Within r2SCAN with HSE06 band edges, La3Os in contact with a-ZrO2 (remark: a learned potential made the glass; doubtful) is found to have a p-type Schottky barrier height of 4.359 eV.